Calculated properties

orthorhombic chromium arsenide, (010) surface, 7.2 Å thick layer
functional: PBE
work function: 4.75 eV

Ta2CrSi6 (C222), (001) surface, 6.5 Å film
functional: PBEsol
remark: doubtful
work function: 4.01 eV

calcium beryllium germanide (CaBe$_2$Ge$_2$) (No. 129), (100) surface, 7.9 Å thick layer
functional: WC
work function: 3.87 eV

chromium dioxide, (100)-oriented slab, with a thickness of about 9 Å
functional: PBEsol
work function: 5.98 eV

palladium nickel germanide (PdNiGe$_2$) (No. 31), (010) surface, 11.2 Å thick layer
functional: PBE
work function: 4.52 eV

tungsten chromium silicide (WCrSi$_4$) (No. 12), (100) surface, 7.7 Å thick layer
functional: PBEsol
remark: doubtful
work function: 4.40 eV

ScNbSi2 (Pmc21), (010) surface, 15.6 Å film
functional: PBE
work function: 3.72 eV

CrTiHfN3 (I4mm), (110) surface, 8.6 Å film
functional: PBEsol
work function: 3.07 eV

NbSe2, sheet
functional: PBEsol
work function: 5.58 eV

TaSi$_2$C$_2$Sn (No. 156), (11-20) surface, 7.8 Å thick layer
functional: PBE
work function: 4.41 eV

Ru3Al (Immm), (010) surface, 4.3 Å film
functional: PBEsol
work function: 4.80 eV

Ti2NbN3 (I4/mmm), (001) surface, 19.4 Å film
functional: revPBE
work function: 3.03 eV

SrSi2 (P4332), (001) surface, 8.1 Å film
functional: PBEsol
work function: 3.63 eV

pyrite-type PtBi2 (Pa-3), (001) surface, 6.7 Å film
functional: RPBE
work function: 3.94 eV

intermetallic Zr$_2$Ag (No. 139), (001) surface, 17.9 Å thick layer
functional: PBEsol
work function: 3.84 eV

intermetallic MnFe$_2$Ni$_3$ (No. 10), (001) surface, 12.2 Å thick layer
functional: PBEsol
work function: 5.01 eV